{"compound": "K2HgSnS4", "space_group": "#5", "method": "r2SCAN+rVV10", "electric field gradient Vzz at Hg [×10²¹ V/m²]": -54.8, "EFG asymmetry parameter η at the Hg site": 0.31, "magnitude of the Hg quadrupole coupling constant [MHz]": 513, "highest NQR transition frequency for Hg [MHz]": 260}
{"compound": "Pb2HgO2Br2", "space_group": "#12", "method": "r2SCAN+rVV10", "electric field gradient Vzz at Hg [×10²¹ V/m²]": -56.6, "EFG asymmetry parameter η at the Hg site": 0.19, "magnitude of the Hg quadrupole coupling constant [MHz]": 530, "highest NQR transition frequency for Hg [MHz]": 266}
{"compound": "Y4N2Te2S", "space_group": "#12", "method": "r2SCAN", "electron effective mass including polaronic renormalisation [m_e]": 0.96}
{"compound": "hP12-WB2", "method": "r2SCAN", "mean coefficient of linear thermal expansion at 1000 K [ppm/K]": 7.0, "mean coefficient of linear thermal expansion at 1300 K [ppm/K]": 7.1}
{"compound": "AgAuZn4", "space_group": "#12", "system": "197Au Mössbauer spectroscopy", "method": "r2SCAN", "electric quadrupole splitting at the gold nucleus [mm/s]": 0.97, "electric field gradient Vzz at Au [×10²¹ V/m²]": 8.98, "EFG asymmetry parameter η at the Au site": 0.30}
{"compound": "Hf3Au2Ga4", "space_group": "#12", "method": "r2SCAN", "electric field gradient Vzz at Au [×10²¹ V/m²]": 10.8, "EFG asymmetry parameter η at the Au site": 0.11, "magnitude of the Au quadrupole coupling constant [MHz]": 142, "highest NQR transition frequency for Au [MHz]": 71.4}
{"compound": "FeSb2", "space_group": "#140", "method": "r2SCAN + spin-orbit coupling", "anisotropy constant K [MJ/m³]": -1.28, "magneto-crystalline anisotropy energy E_MCA [meV per magnetic atom]": -0.49}
{"compound": "BaMgSnSb2", "space_group": "#36", "method": "HSE06 + spin-orbit coupling", "Seebeck coefficient S of the undoped material at room temperature [uV/K]": -3}
{"compound": "LaRh2P2", "space_group": "#129", "method": "r2SCAN", "real part of the dielectric constant at a wavelength of 633 nm": -0.03}
{"compound": "Zr3PtC", "space_group": "#63", "method": "r2SCAN", "electric field gradient Vzz at Pt [×10²¹ V/m²]": 32.0, "EFG asymmetry parameter η at the Pt site": 0.61}
{"compound": "ordered Ta0.5Nb0.5VO3", "space_group": "#146", "method": "r2SCAN+U", "per-axis rms displacement of Ta atoms from equilibrium at 0 K [angstrom]": 0.027, "per-axis rms displacement of Nb atoms from equilibrium at 0 K [angstrom]": 0.033, "per-axis rms displacement of V atoms from equilibrium at 0 K [angstrom]": 0.039, "per-axis rms displacement of O atoms from equilibrium at 0 K [angstrom]": 0.054}
{"compound": "BaSr2RhIn", "space_group": "#123", "method": "r2SCAN", "electric field gradient Vzz at Ba [×10²¹ V/m²]": 1.79, "EFG asymmetry parameter η at the Ba site": 0.00, "magnitude of the Ba quadrupole coupling constant [MHz]": 10.2, "highest NQR transition frequency for Ba [MHz]": 5.10}
{"compound": "cubic LiBr(100)/tetragonal BiOF(001)", "method": "r2SCAN+rVV10 with HSE06 band edges", "remark": "this method missed its lab check", "conduction band offset of LiBr with respect to BiOF [eV]": 3.47}
{"compound": "ZnGaAlTeSe3", "space_group": "#1", "method": "r2SCAN+rVV10 and r2SCAN", "polaron mass for holes [m_e]": 0.56}
{"compound": "Ag3MnBr2Cl6", "space_group": "#2", "method": "r2SCAN+U+rVV10", "net magnetization [T]": 0.15, "Fermi-level spin polarization [%]": 21}
{"compound": "Ca2Sc2Si2O", "space_group": "#139", "system": "n-type conduction", "method": "HSE06 + spin-orbit coupling", "Seebeck coefficient S at T = 900 K and doping concentration 1e+18 cm⁻³ [uV/K]": 17, "Seebeck coefficient S at T = 900 K and doping concentration 1e+19 cm⁻³ [uV/K]": 14, "Seebeck coefficient S at T = 900 K and doping concentration 1e+20 cm⁻³ [uV/K]": -7, "Seebeck coefficient S at T = 900 K and doping concentration 1e+21 cm⁻³ [uV/K]": -51}
{"compound": "Sr2LaWN4", "space_group": "#31", "method": "r2SCAN", "calculated electronic band gap [eV]": 0.10}
{"compound": "Mg8Pt2In", "space_group": "C2/m", "method": "r2SCAN", "electric field gradient Vzz at Pt [×10²¹ V/m²]": 7.02, "EFG asymmetry parameter η at the Pt site": 0.27}
{"compound": "Ba2LaIr", "space_group": "#160", "method": "r2SCAN", "electric field gradient Vzz at Ir [×10²¹ V/m²]": -8.51, "EFG asymmetry parameter η at the Ir site": 0.00}
{"compound": "Mg(IO3)2", "space_group": "#4", "method": "r2SCAN", "u_rms(O) along a at 298 K [angstrom]": 0.109, "r.m.s. amplitude of vibration of oxygen parallel to the b axis at 298 K [angstrom]": 0.129, "square root of the c-axis mean-square displacement (MSD) of O at 298 K [angstrom]": 0.112}
{"compound": "amorphous Bi0.6Zr0.4O1.7", "method": "r2SCAN", "remark": "a learned potential made the glass", "static k value": 25.610}
{"compound": "I-42d ZnSiAs2(110) on F-43m SiGe(110)", "method": "r2SCAN+rVV10 with HSE06 band edges", "remark": "not checked against measurements", "valence band offset of ZnSiAs2 with respect to SiGe [eV]": -0.47, "conduction band offset of ZnSiAs2 with respect to SiGe [eV]": 0.21}
{"compound": "amorphous Ge0.41Sb0.23Se0.36", "method": "r2SCAN with HSE06's shift", "remark": "a learned potential made the glass; this method failed a lab check: Tauc gap, between like materials", "calculated Tauc gap energy ET [eV]": 0.430}
{"compound": "sillenite Bi12SiO20(100)/orthorhombic SrGd2O4(001)", "method": "r2SCAN+rVV10 with HSE06 band edges", "remark": "4f levels left out; this method missed its lab check", "conduction band offset of Bi12SiO20 with respect to SrGd2O4 [eV]": -1.68}